Calculated properties

| compound | space group | method | Hill-averaged shear modulus G_H [GPa] | Young's modulus (Voigt–Reuss–Hill average) [GPa] | C11 [GPa] | C12 [GPa] | C13 [GPa] | C33 [GPa] |
|---|---|---|---|---|---|---|---|---|
| Ti5V3Al2N6 | P3m1 | PET-OMat-S (machine-learned potential) | 130.7 | 322.3 | 366.1 | 110.5 | 125.5 | 354.7 |
| Ti4Fe5Al | P4/mmm, No. 123 | EAM (force field) | 47.82 | 126.6 | 150.9 | 105.7 | 105.5 | 143.6 |